Computed values

| Crystal | System | Functional | Remark | Quadrupole coupling C_Q of ¹⁷O [MHz] |
|---|---|---|---|---|
| amorphous In-Zn-O with In:Zn = 1:1 | O atom (bonded to 2 In and 2 Zn; 3.89 Å from the defect) at interstitial H (charge -1; as a hydroxyl; nearest metals Zn at 2.6 Å, Zn at 2.6 Å, In at 2.7 Å, In at 2.7 Å and Zn at 3.0 Å) | HSE06 on r2SCAN geometries | such values missed their lab check; a learned potential made the glass; it may ionize in a larger cell; metals trap two of the electrons, and in HSE06 such forms are almost never as stable as charge +1; includes a lasting rearrangement of the glass; the sign means little, as η is near 1 | -2.53 |